DFT results

When NaBrF6 [R-3] is calculated with DFT-PBEsol, the formation energy per atom is -1.50 eV per atom.
We ran Stillinger-Weber (force field) on a sheet of WSeTe (+0.5% biaxial strain in its plane) and found that its energy relative to the unstrained structure is 0.657 meV/atom and its mean normal membrane stress (tension positive) is 0.619 N/m.
When MgZnO2 [Cm] (Cm order with 56% unlike pairs) is calculated with PBE+D3(BJ) (remark: doubtful: it includes the strain energy of another functional's geometry), the formation energy per atom is -2.07 eV per atom.
When rhombohedral ordered In₀.₅Al₁.₅O₃ [No. 148] (R3 chemical order, 12% hetero-pairs) is calculated with MACE-MPA-0 (machine-learned potential), the arithmetic mean of the Voigt and Reuss shear moduli is 108.0 GPa, the modulus of elasticity (Hill average) is 276.1 GPa, the highest phonon frequency at q = 0 for the cell used in the calculation is 754.1 cm-1 and the ΔE relative to the R3 ordered structure (50% unlike pairs) is 4.624 meV/atom.